DFT results

crystal  space group  system  functional  remark  isotropic hyperfine constant a(²⁹Si) [MHz]  anisotropic part b of the silicon-29 hyperfine interaction (where A∥ = a + 2b) [MHz]
4H-SiC  P6_3mc  pair made of a S atom occupying a C lattice site and a Ti atom occupying a Si lattice site, 4H polytype, charge +1, spin 1/2, on the quasi-cubic site of C and the quasi-cubic site of Si, about Cs symmetry, nucleus: Si with 4 C at 1.84 to 1.94 Å, 2.7 Å from the atom with the most spin, mean of 2 alike  DD-PBE0 on HSE06 geometries  not fully relaxed; the isotropic part lacks core polarization  -23.5  -0.91